First-principles data

With vdW-DF2, we obtain for Sb2GaAs3 (Imm2) (remark: doubtful: it includes the strain energy of another functional's geometry) a ΔHf of 0.2 eV atom⁻¹.
Calculations on a 2D sheet of HgCl2 with LDA yield a calculated electronic band gap of 2.3 eV.
Calculations on Ba2FeGe2O7 (P-421m) with r²SCAN yield a largest atomic spin magnetic moment of 3.610 μB.
With r²SCAN, we obtain for Rb2Ag2SiGeO6 (#5) a harmonic average of the effective mass of holes over crystal directions of 1.196 m0.